{"formula": "magnesium aluminate spinel", "sg": "Fd-3m, No. 227", "xc": "PBEsol", "computed band gap Eg [eV]": 5.2}
{"formula": "cubic CHf3N3Ti", "sg": "Pm-3m, No. 221", "case": "with the lattice vectors of Hf3ZrCN3", "xc": "OFR2", "density of states within about 0.2 eV of the Fermi energy [states/eV per atom]": 0.382}
{"formula": "Cu2HgSnTe4", "sg": "I-42m", "case": "+2.25% shear strain between [110] and [001]", "xc": "HSE06", "computed band gap Eg [eV]": 0.3}
{"formula": "SrAl2", "sg": "I41/amd", "case": "on the lattice of SrZn2", "xc": "HSE06", "computed band gap Eg [eV]": 0.0}
{"formula": "rhombohedral Bi2InO6Sc", "sg": "R3, No. 146", "xc": "MACE-MPA-0 (machine-learned potential)", "E_f [eV atom⁻¹]": -2.0}
{"formula": "monoclinic Ag3Co3S5Se", "sg": "Cm, No. 8", "xc": "r²SCAN+rVV10", "remark": "doubtful: the cell and its end members may not have kept one structure", "E_mix (ref. AgCoS2 and AgCoSe2, both R-3m) [meV atom⁻¹]": 6.395}
{"formula": "SrCuAsF", "sg": "P4/nmm", "case": "+2.25% shear strain between [100] and [001]", "xc": "HSEsol", "density of states within about 0.2 eV of the Fermi energy [states/eV per atom]": 0.286, "E_strained − E_unstrained [meV atom⁻¹]": 1.161, "shear component of the stress tensor [GPa]": 0.957}
{"formula": "Ca2MnO3", "sg": "Immm", "xc": "CHGNet 0.3.0 (machine-learned potential)", "V/N [Å^3/atom]": 14}
{"formula": "cubic AuCaCuLa", "sg": "F-43m, No. 216", "xc": "r2SCAN", "remark": "without LO-TO splitting", "maximum zone-center phonon frequency (no LO-TO splitting) [1/cm]": 174}
{"formula": "tetragonal Mn3Pt2", "sg": "P4/mmm, No. 123", "case": "uniaxial [100] strain of +2%, laterally clamped", "xc": "AM05", "remark": "not the ground state; doubtful", "computed band gap Eg [eV]": 0.0}
{"formula": "tetragonal GaMgN", "sg": "P4/nmm, No. 129", "xc": "BEEF-vdW", "computed band gap Eg [eV]": 0.0}
{"formula": "monoclinic Li2S2Se2SiZn", "sg": "C2, No. 5", "xc": "DD-RSH-CAM", "computed band gap Eg [eV]": 4.0}
{"formula": "CsCuSe", "sg": "Cmcm", "xc": "AM05", "remark": "doubtful: it relaxed to a cell whose proportions differ from the given one's by over 8%", "average electron effective mass [m_e]": 0.45}
{"formula": "rhombohedral CdRhScZn3", "sg": "R3m, No. 160", "xc": "SCAN", "remark": "doubtful: it includes the strain energy of another functional's geometry", "E_mix (ref. ScRhZn4 and ScRhCd4, both F-43m) [meV atom⁻¹]": 43.46}
{"formula": "Sn6STe5", "sg": "P-3m1", "case": "-1.5% biaxial strain in the (10-10) plane", "xc": "PBEsol", "min. optical phonon freq. at Γ (imag. as negative) [1/cm]": -27.87}
{"formula": "trigonal Cd3SeTe5Zn3", "sg": "P3m1, No. 156", "case": "at a pressure of 1.5 GPa", "xc": "r2SCAN", "remark": "without LO-TO splitting", "maximum zone-center phonon frequency (no LO-TO splitting) [1/cm]": 225}
{"formula": "half-Heusler titanium cobalt antimonide", "sg": "F-43m, No. 216", "case": "+1.6% (001) biaxial strain", "xc": "PET-OMAD-S (machine-learned potential)", "V/N [Å^3/atom]": 17}
{"formula": "tetragonal Co2RhSn", "sg": "P4/mmm, No. 123", "xc": "r2SCAN", "ρ [g cm⁻³]": 9.953, "average nearest-neighbour interatomic distance [Å]": 2.689, "a-axis lattice constant [Å]": 3.802, "c [Å]": 3.918, "average distance from the Co site to its 12 nearest neighbors [Å]": 2.716}
{"formula": "rhombohedral ordered In0.5Ga0.5O", "sg": "R-3m, No. 166", "xc": "HSE06", "V/N [Å^3/atom]": 13}
{"formula": "TiPdPb", "sg": "F-43m", "case": "on the lattice of TiPdSn", "xc": "r2SCAN", "computed lowest direct bandgap [eV]": 1.256}
{"formula": "orthorhombic Pt4ScSr2YZn2", "sg": "C222, No. 21", "xc": "LDA", "E_f [eV atom⁻¹]": -0.9}
{"formula": "trigonal Cd3S2Te", "sg": "P3m1, No. 156", "xc": "PBEsol+D3(BJ)", "E_f [eV atom⁻¹]": -0.5}
{"formula": "BeO", "sg": "P42/mnm", "case": "-2% uniaxial strain along [110]", "xc": "LDA", "remark": "without LO-TO splitting", "maximum zone-center phonon frequency (no LO-TO splitting) [1/cm]": 993, "measured": "unstrained BeO (bromellite, P63mc): highest zone-centre phonon 1097 cm⁻¹ (Raman)"}
{"formula": "GeSc2Te4", "sg": "R-3m", "case": "+1% biaxial strain in the (0001) plane", "xc": "HSE06", "computed band gap Eg [eV]": 1.3}